Simulation summary

Task: estimate the DD-r2SCAN result for Zn on Si's site next to interstitial Na in diamond cubic Si in Fd-3m (net spin 1 μB at charge 0 and 0 μB at charge -1).
Answer: E(0/1-) - E_VBM 0.28 eV and E_CBM - E(0/1-) 0.86 eV

Q: What does DFT (PBEsol) give for the P21/c monoclinic phase of ZrO2 with Y dopants at 12.5% of cation sites and charge-neutralizing O vacancies at 3.12% of sites (+2% biaxial strain relative to the polar phase's (001) plane, lowest-energy orientation for this phase, one Zr28Y4O62 SQS cell) (remark: not checked against measurements; a more distorted form of the stress-free polar phase is lower)?
A: The energy relative to the polar orthorhombic Pca2_1 film is -72.4 meV per formula unit.

Q: What does r2SCAN + Landauer transport give for Ta solutes at the symmetric Σ3 (111)[1-10] tilt boundary in bcc W (substitutional solute on the W site, 2.87 atoms nm⁻²) (remark: this method missed its lab check on pure metals' clean boundaries; the functionals differ widely on the added resistance; may not be converged)?
A: The solute-induced increase in specific grain boundary resistance is -0.030 fΩ m², the specific resistance is 1.44 fΩ m², the R̄ is 54.9 % and the areal Landauer conductance is 0.3810 ×10¹⁵ S/m².

Task: estimate the RPBE on r2SCAN+rVV10 geometries result for one Hf atom on a substrate-free 1T-TiS2 single layer with an isolated S vacancy in the upper atomic plane of S (remark: the same calculation in r2SCAN+rVV10 missed its lab check; the atom pulls one of the sheet's from its place).
Answer: E_sheet + E_free atom − E_sheet+atom at the most stable site 5.80 eV, penetration transition-state energy vs. free atom -4.58 eV, energy at the most stable site relative to an adatom on the pristine sheet 0.20 eV and energy relative to an adatom on the pristine sheet at the transition state for passing through 1.43 eV

Q: What does r2SCAN meta-GGA give for P diffusion in bulk hcp Ru (remark: this method missed its lab check)?
A: The energy difference between substitutional P and the most stable state of P there is 0.00 eV, the energy difference between the substitutional P–vacancy pair on Ru sites and the most stable state of P there is 2.30 eV and the ΔE of the P interstitial or interstitialcy vs. the most stable P configuration there is 3.06 eV.

Task: estimate the binary-encounter-Bethe (BEB) theory on G0W0 levels//ωB97X-D3(BJ) result for gaseous AlMe(OSiMe3) (name: methyl(trimethylsiloxo)aluminium) (remark: not checked against measurements).
Answer: electron energy E_max at peak ionization cross section 68 eV

Task: estimate the harmonic transition-state theory on r2SCAN+rVV10//rev-vdW-DF2 result for the reaction Co(acac)2* → Co(acac)* + acac* on Si-terminated CoSi2(111) precovered with 6.1 Co per nm² (1.49 nm² cell, acac: acetylacetonate) (remark: the same calculation in rev-vdW-DF2 missed its lab check on clean surfaces' barriers; the barrier may be too high, as the path starts above the reactants' lowest state; may include the slab's own magnetism; may be too fast, as any rise to the separated fragments isn't counted; may be bound too weakly, as this method favours another spin).
Answer: log10 γ at 300 °C, γ = reaction probability per gas-surface collision 0.0

Task: estimate the DD-PBE0 on HSE06 geometries result for copper replacing yttrium (Cu_Y) in cubic O3Y2 in No. 206 (charge +1, spin 1/2, on the Y site with 6 O at a mean 2.28 Å, about C1 symmetry, nucleus: O with 1 Cu at 1.91 Å and 3 Y at 2.35 to 2.74 Å, 3.05 Å from the atom with the most spin).
Answer: ¹⁷O A_iso -4.45 MHz, uniaxial hyperfine constant b of the oxygen-17 nucleus (A∥ = a + 2b) -4.68 MHz, ¹⁷O nuclear quadrupole coupling e²Qq/h -7.80 MHz and net spin within the atom's Voronoi cell 0.028 electrons